Simulation summary

r²SCAN gives B occupying an interfacial Si site in the coincidence-matched Si-terminated NiSi$_2$(111)/Ta-terminated WC-type TaN(0001) heterostructure (1 solute per 0.88 nm², 7:12 surface unit cell match, twist angle 10.9°, TaN strain -1% and -1%) (remark: not checked against measurements; an idealized interface, with no sites tried inside the TaN; the host has moments that may be an artifact; the conductor would break within itself first) a free-surface segregation energy from a substitutional site in bulk NiSi2 (negative if bound) (solute on the TaN fracture surface) of -0.69 eV.